r2SCAN meta-GGA run on Ag2SnH6 (Fm-3m) finished: theoretical density = 5.701 g/cc, avg. NN distance rNN = 2.046 Å, lattice parameter along the a axis = 7.348 Å, ⟨dNN⟩ (Ag site, 12-fold coordination) = 2.598 Å
r2SCAN meta-GGA run on AlCuPt2 (P4mm) finished: theoretical density = 14.07 g/cc, avg. NN distance rNN = 2.549 Å, lattice parameter along the a axis = 3.229 Å, c-axis lattice parameter = 5.441 Å, ⟨dNN⟩ (Pt site, 13-fold coordination) = 2.831 Å
r2SCAN meta-GGA run on SnHgNa2Cl6 (R3) finished: theoretical density = 3.604 g/cc, avg. NN distance rNN = 2.712 Å, lattice parameter along the a axis = 6.983 Å, c-axis lattice parameter = 18.92 Å, ⟨dNN⟩ (Hg site, 6-fold coordination) = 2.708 Å
r2SCAN meta-GGA run on AuCu2 (Immm) finished: theoretical density = 13.23 g/cc, avg. NN distance rNN = 2.606 Å, lattice parameter along the a axis = 2.752 Å, lattice constant b = 3.591 Å, c-axis lattice parameter = 8.231 Å, ⟨dNN⟩ (Cu site, 12-fold coordination) = 2.674 Å